First-principles data

When hexagonal CaCu3Zn2 in P6/mmm is calculated with DFT (r2SCAN), the solar absorptivity of a planar surface is 22 %, the −Re(ε)/Im(ε) at a wavelength of 555 nm is 2.01, the optical reflectance for 555 nm light is 74 %, the visible light transmission (VLT) at 10 nm film thickness is 49 %, the reflectance contrast between polarisations at 555 nm is 27 points and the Ep,mid/Ep,max of the three principal plasma energies is 0.68.
We ran r²SCAN+rVV10 on Ba2BiSb2 in Immm and found that its solar absorptivity of a planar surface is 54 %, its −Re(ε)/Im(ε) at a wavelength of 1550 nm is 0.46, its optical reflectance for 1550 nm light is 47 %, its visible light transmission (VLT) at 10 nm film thickness is 36 %, its reflectance contrast between polarisations at 1550 nm is 62 points and its Ep,mid/Ep,max of the three principal plasma energies is 0.51.
When tetragonal YSbSe in P4/nmm is calculated with DFT (r2SCAN), the solar absorptivity of a planar surface is 50 %, the −Re(ε)/Im(ε) at a wavelength of 633 nm is 0.00, the optical reflectance for 633 nm light is 43 %, the visible light transmission (VLT) at 10 nm film thickness is 52 %, the reflectance contrast between polarisations at 633 nm is 16 points and the mean interband contribution to Im ε between 800 and 2500 nm is 5.0.
We ran r²SCAN+rVV10 on cubic PtSbTe in P213 and found that its solar absorptivity of a planar surface is 47 %, its −Re(ε)/Im(ε) at a wavelength of 633 nm is 0.00, its optical reflectance for 633 nm light is 47 %, its visible light transmission (VLT) at 10 nm film thickness is 19 %, its reflectance contrast between polarisations at 633 nm is 0 points and its mean interband contribution to Im ε between 800 and 2500 nm is 26.1.